Crystal & Symmetry & Case & Functional & Remark & Substitutional energy [eV] \\
\hline
tetragonal copper aluminate & No. 141 & Si substituting for Al (Si(Al)), 1 in every 8 substituted & DFT (r2SCAN) & - & 0.36 \\
orthorhombic Al6 As1 P5 & No. 21 & Hg substituting for Al (Hg(Al)) (next to 1 As and 3 P), 1 in every 24 substituted & mBEEF & doubtful: it includes the strain energy of another functional's geometry & 2.94 \\
monoclinic Ag1 Cu2 & No. 12 & Pt substituting for Ag (Pt(Ag)) (13-fold site), 1 in every 12 substituted & DFT (PBEsol) & - & -0.38 \\
rock-salt indium monoselenide & - & W substituting for In (W(In)), 1 in every 16 substituted & DFT (r2SCAN) & doubtful & 1.84 \\
Mg2CdZn2Te5 & I-4m2 & Ag substituting for Mg, 1 in 10 & DFT (PBEsol) & - & 2.25 \\
trigonal discandium carbide & No. 164 & Ir substituting for Sc (Ir(Sc)), 1 in every 18 substituted & hybrid DFT (HSE06) & - & 0.36 \\
CaNb3O6 & Immm & Se substituting for O (site 3 of 3), 1 in 24 & WC & doubtful: it includes the strain energy of another functional's geometry & 5.11 \\
C14 TiZn2 & - & Ga substituting for Zn (Ga(Zn)) (12-fold site), 1 in every 24 substituted & BLYP & doubtful: it includes the strain energy of another functional's geometry & 0.09 \\
tetragonal Cd1 Ge2 Y2 & No. 127 & Ga substituting for Ge (Ga(Ge)), 1 in every 12 substituted & DFT (PBEsol) & - & 0.36 \\
rhombohedral perovskite potassium niobate & - & Cd substituting for Nb (Cd(Nb)), 1 in every 7 substituted & r2SCAN+rVV10 & - & 11.74 \\
orthorhombic Cu1 La2 S5 Sb1 & No. 46 & Hg substituting for Sb (Hg(Sb)), 1 in every 4 substituted & PBEsol+D3(BJ) & doubtful: it includes the strain energy of another functional's geometry & 1.57 \\
rhombohedral Cu1 F6 Pd1 & No. 148 & Au substituting for Cu (Au(Cu)), 1 in every 4 substituted & BEEF-vdW & doubtful: it includes the strain energy of another functional's geometry & 2.50 \\